Zr3Ni4Sb4 (space group I-42m, no. 121) was studied in DFT-PBE, where its formation energy from the elements equals -0.66 eV atom⁻¹. Within r2SCAN+U, Fe2BP3O12 (space group P6_3/m, no. 176) is found to have a formation energy from the elements of -2.33 eV atom⁻¹. Within DFT-r2SCAN, BaSr2Fe2N4 (space group Immm, no. 71) is found to have a formation energy from the elements of -0.66 eV atom⁻¹. Within DFT-r2SCAN, CoRh2Se4 (space group Fd-3m, no. 227) is found to have a formation energy from the elements of -0.47 eV atom⁻¹. Heusler Co2NbAl (space group Fm-3m, no. 225) was studied in DFT (LDA), where its formation energy from the elements equals -0.44 eV atom⁻¹. Within DFT-r2SCAN, rock-salt AgBr (space group Fm-3m) is found to have a formation energy from the elements of -0.46 eV atom⁻¹. When it is measured, the formation enthalpy is -99.5 kJ/mol (298 K). Within DFT-r2SCAN, RbCaAs (space group P-6m2, no. 187) is found to have a formation energy from the elements of -0.78 eV atom⁻¹. Within r2SCAN+rVV10, LiBiCu2O4 (space group P4/mmm) is found to have a formation energy from the elements of -1.07 eV atom⁻¹. Within r2SCAN+U, Ni2V4O13 (space group C2/m) is found to have a formation energy from the elements of -1.88 eV atom⁻¹. Within DFT-r2SCAN, VWC2 (space group P6_3/mmc, no. 194) is found to have a formation energy from the elements of -0.22 eV atom⁻¹. Within DFT-HSE06, KZrSe2 (space group R-3m, no. 166) is found to have a formation energy from the elements of -1.49 eV atom⁻¹. Within DFT-r2SCAN, GaAlS2 (space group P2_12_12_1, no. 19) is found to have a formation energy from the elements of -0.81 eV atom⁻¹.